Within r²SCAN, ScAl₃ (space group Pm3̄m, no. 221) (L12 structure, in compression along [110], other stresses relaxed) is found to have an elastic modulus E in the small-strain limit of 198 GPa.
Within PBEsol, Co (space group P63/mmc) (in tension along [10-10], other stresses relaxed) is found to have an elastic modulus E in the small-strain limit of 318 GPa.
Pd2Si (space group P-62m) (Fe2P-type structure, in tension along [2-1-10], other stresses relaxed) was studied in r²SCAN, where its elastic modulus E in the small-strain limit equals 101 GPa.
PdSi (space group Pnma, no. 62) (MnP-type structure, axes b < a < c, in tension along [010], other stresses relaxed) was studied in r²SCAN, where its elastic modulus E in the small-strain limit equals 83 GPa.
Re (space group P6₃/mmc, no. 194) (in tension along [0001], other stresses relaxed) was studied in r²SCAN (remark: in r2SCAN the structure is unstable, or nearly so, even before it's strained), where its elastic modulus E in the small-strain limit equals 595 GPa.
Within r²SCAN+rVV10, SnS₂ (space group P3̄m1, no. 164) (1T polytype, in tension along [10-10], other stresses relaxed) is found to have an elastic modulus E in the small-strain limit of 123 GPa.
Within r²SCAN, NbAl3 (space group I4/mmm) (D022 structure, in tension along [101], other stresses relaxed) is found to have an elastic modulus E in the small-strain limit of 272 GPa.
Within r²SCAN, BAs (space group F-43m) (in compression along [110], other stresses relaxed) is found to have an elastic modulus E in the small-strain limit of 318 GPa.